Calculated properties

compound & system & theory & remark & result \\
\hline
clean Co(0001) & reaction [C3H9O3Si]* + Ru(tmm)(CO)3 → [C3H9O3Si]Ru(tmm)(CO)2* + CO (Ru(tmm)(CO)3 = tricarbonyl(trimethylenemethane)ruthenium) at a full inhibitor layer of trimethoxy(propyl)silane (bound by Si(nPr)(OMe)3 → SiC6H15O3* + ½ H2; 1.4 per nm²), 1.47 nm² cell & rev-vdW-DF2//r2SCAN+rVV10 & not checked against measurements; from a constrained structure, not a true saddle; the true top may be higher & apparent barrier (transition state vs. separated reactants) 2.04 eV; E$_{TS}$ − E$_{IS}$, with the adsorbed state as initial state (IS) 2.49 eV \\
clean Mo(110) & reaction HfCp2Me2 → Hf(C5H5)2Me* + Me* (HfCp2Me2 = bis(cyclopentadienyl)dimethylhafnium), 1.12 nm² cell & rev-vdW-DF2//r2SCAN+rVV10 & r2SCAN+rVV10 missed its lab check on barriers; a higher saddle may lie on the way; a lower path may exist; other bonds change too & apparent barrier (transition state vs. separated reactants) -1.86 eV; largest E$_a$ from a path minimum 0.17 eV \\